First-principles data

r²SCAN run on MnIrTe(211) surface (F-43m) finished: surface energy = 1.10 J m-2
r²SCAN run on TiAs2(101) surface (I4/mcm) finished: surface energy = 0.85 J m-2
r²SCAN+rVV10 run on RhSbSe (P213), (201) surface finished: surface energy = 1.49 J m-2
r²SCAN run on Mg2Cu3Si (P63/mmc), (11-22) surface finished: surface energy = 1.43 J m-2
r²SCAN run on AgCdIn2V3O12 (C2/c), (110) surface finished: surface energy = 0.56 J m-2
r²SCAN run on CsCrGeSeS3(0001) surface (R-3) finished: surface energy = 0.05 J m-2
r²SCAN+rVV10 run on Ta8Nb8InSe6S(001) surface (P4mm) finished: surface energy = 0.39 J m-2
r²SCAN run on Ta2C(0001) surface (P63mc) finished: surface energy = 2.87 J m-2
r²SCAN run on YInS3 (Pnma), (121) surface finished: surface energy = 0.54 J m-2
r²SCAN run on HgAl16Sn7O32(20-1) surface (Pm) (remark: may be polar) finished: surface energy = 1.18 J m-2
r²SCAN run on Fe2NiAl3(102) surface (Pmmm) finished: surface energy = 1.90 J m-2
r²SCAN+rVV10 run on LaAl3Te6(100) surface (P4/ncc) finished: surface energy = 0.31 J m-2
r²SCAN run on TiReN3 (Cmcm), (041) surface finished: surface energy = 1.49 J m-2
r²SCAN run on ordered Hg0.25Zn0.75O(120) surface (Pmn21) finished: surface energy = 0.87 J m-2
r²SCAN run on B2 TiCo (Pm-3m), (221) surface finished: surface energy = 2.63 J m-2
r²SCAN run on Sm3Er2Pt2Pb(001) surface (I-42m), another termination finished: surface energy = 0.95 J m-2
r²SCAN run on W5N8(10-12) surface (P63/mmc) finished: surface energy = 1.68 J m-2
r²SCAN run on Cu3MoAsSe3(110) surface (Pma2) finished: surface energy = 0.52 J m-2
r²SCAN run on ScC(111) surface (Pnma) finished: surface energy = 1.80 J m-2
r²SCAN+U run on Ca5Mn2O8(001) surface (Immm) finished: surface energy = 0.82 J m-2
r²SCAN run on Sr16Bi7PdSc7HfO48(111) surface (P-1) (remark: may be polar) finished: surface energy = 1.30 J m-2
r²SCAN run on NaU2Hf4P7(0001) surface (P63/mmc) finished: surface energy = 0.66 J m-2
r²SCAN+U run on Rh2WO6(110) surface (P42/mnm) finished: surface energy = 1.36 J m-2
r²SCAN run on C49 ZrSi2(130) surface finished: surface energy = 1.55 J m-2